Computed values

[DFT (PBE)] tetragonal TiZrSr2O6(100) surface (#87), d_slab = 8.4 Å: E_vac − E_CBM = 3.0 eV
[MS2] monoclinic Ag3LiCl4(100) surface (#12), d_slab = 19.1 Å: E_vac − E_CBM = 4.3 eV
[HSE06@PBE] CuPt-ordered Ga2PAs (R3m), (11-20) surface, 5.9 Å film: E_vac − E_CBM = 4.6 eV
[DFT (PBEsol)] ferruccite (NaBF4) (#63), (001) surface plane, d_slab = 10.4 Å: E_vac − E_CBM = 1.4 eV
[DFT-LDA] NbLiO3, (10-11) surface slab, thickness ≈ 9 Å, S substituted for the outermost O: E_vac − E_CBM = 4.8 eV
[HSE06 hybrid DFT] SnSe, sheet: E_vac − E_CBM = 3.2 eV
[DFT-LDA] rhombohedral Al2O3(11-20) surface (#160), d_slab = 7.5 Å: E_vac − E_CBM = 3.8 eV; vs expt.: Al2O3 (phase not stated): electron affinity = 1.92 eV
[HSE06 hybrid DFT] trigonal Ga3InAl2Sb6(10-10) surface (#157), d_slab = 13.1 Å: E_vac − E_CBM = 3.8 eV